Al2BiScO6 (No. 146) was studied in GGA-PBE, where its longitudinal wave velocity of the polycrystalline aggregate equals 6.604 km s⁻¹, its polycrystalline transverse sound velocity equals 3.772 km s⁻¹ and its θD^el equals 565.8 K. As measured, Ge (Fd-3m) has a longitudinal speed of sound of 5.5 km/s (single crystal), a transverse speed of sound of 3.207 km/s (cubic, 0 K) and a Debye temperature of 370 K (diamond, 0 K). diamond-cubic Ge (Fd-3m) was studied in GFN1-xTB (tight binding), where its longitudinal wave velocity of the polycrystalline aggregate equals 4.711 km s⁻¹, its polycrystalline transverse sound velocity equals 2.451 km s⁻¹ and its θD^el equals 281.5 K.